According to r2SCAN, Y5Ge4 (space group R3) has a density ρ of 5.36 g/cc, an E_hull (compound itself excluded from the hull) of 94 meV per atom, an energy of cohesion of 4.92 eV/atom and a DOS at the Fermi level of 0.35 per eV per atom.
According to r2SCAN, Hf7SnO16 (space group P2) has a density ρ of 9.20 g/cc, an E_hull (compound itself excluded from the hull) of 31 meV per atom and an energy of cohesion of 7.41 eV/atom.
At the RPBE level, the (110) surface plane of CaCu7O12 (space group Im-3) (remark: relaxed again to a volume 8% larger than its try's) shows a H adsorption energy (RPBE) of -2.17 eV, a Cl adsorption energy (RPBE) of 0.38 eV and a RPBE adsorption energy difference E_ads(H) − E_ads(Cl) of -2.55 eV.
At the r2SCAN level, Hf2O(AsO4)2 (space group Cmce) shows an atomic volume of 14.1 Å³ per atom.
At the r2SCAN+rVV10 level, NaTiBi (space group I4/mmm) shows a formation energy per atom of -0.30 eV/atom.
According to r2SCAN, TlBa4InTa2O12 (space group P4/m) has a formation energy per atom of -2.83 eV/atom.
At the r2SCAN level, HfZnGe (space group I4/mmm) (slab: large) (remark: −0.08 eV on another face) shows a DFT-r2SCAN adsorption energy of atomic hydrogen of -0.60 eV.
According to r2SCAN, LiYAlPN4 (space group I-4) has a formation energy per atom of -1.35 eV/atom.
At the the study of doping limits (r2SCAN+rVV10, against HSE06's band edges) level, CsGaSe2-mC64 shows a p-type Fermi-level pinning energy above the valence-band maximum of -0.33 eV and an n-type pinning energy below the CBM of 0.04 eV.
According to r2SCAN, Sr3Al2P4 (space group C2/c) has a modulus of rigidity of 33 GPa and an elastic modulus of 83 GPa.
At the r2SCAN+U level, LaMn3Fe4O12 (space group Im-3) shows a density ρ of 5.67 g/cc and an E_hull (compound itself excluded from the hull) of 8 meV per atom.
According to r2SCAN, the (001) surface plane of Ni4RuAlTe2 (space group I4/mmm) (slab: large) has a DFT-r2SCAN adsorption energy of atomic hydrogen of 0.08 eV, a DFT-r2SCAN OOH adsorption energy of 4.90 eV and a r²SCAN adsorption energy difference ΔE_H − ΔE_OOH of -4.82 eV.